{"formula": "Ru₂Ir", "sg": "P6̄m2, No. 187", "xc": "HISS", "calculated band gap [eV]": 0.00}
{"formula": "NaCuC₂", "sg": "P4/mmm, No. 123", "case": "-2% (110) biaxial strain", "xc": "hybrid DFT (HSE06)", "calculated band gap [eV]": 1.93}
{"formula": "ZnSnSe", "sg": "P3m1", "xc": "DFT (r2SCAN)", "calculated band gap [eV]": 0.00}
{"formula": "Rb2TlSbO4", "sg": "Imm2", "xc": "DFT (PBEsol)", "calculated band gap [eV]": 2.62}
{"formula": "Cs3H2F", "sg": "Immm", "case": "+0.75% biaxial strain in the (001) plane", "xc": "hybrid DFT (HSE06)", "calculated band gap [eV]": 3.76}
{"formula": "ScCo4Zn", "sg": "F-43m", "case": "+4.5% uniaxial strain along [111]", "xc": "PBEsol+DMFT", "calculated band gap [eV]": 0.00}
{"formula": "MgCdV₂O₇", "sg": "C2, No. 5", "xc": "evGW0@r²SCAN", "calculated band gap [eV]": 5.41}
{"formula": "Y₃Ir₂CuAl₃", "sg": "P6̄2m, No. 189", "case": "same cell size and shape as Y₃Ni₂CuAl₃", "xc": "DFT (LDA)", "calculated band gap [eV]": 0.00}
{"formula": "Al₂PSb", "sg": "Pmc2₁, No. 26", "case": "uniaxial [001] strain of +2.4%, laterally clamped", "xc": "HISS", "calculated band gap [eV]": 1.75}
{"formula": "Mo₂WSe₆", "sg": "Cm, No. 8", "case": "at 1.5 GPa", "xc": "M06-SX", "calculated band gap [eV]": 1.53}
{"formula": "LiLaS₂", "sg": "P3̄m1, No. 164", "xc": "DFT (r2SCAN)", "calculated band gap [eV]": 2.61}
{"formula": "Sr₂Cu₃O₅", "sg": "Cmmm, No. 65", "xc": "DFT (r2SCAN)", "calculated band gap [eV]": 0.00}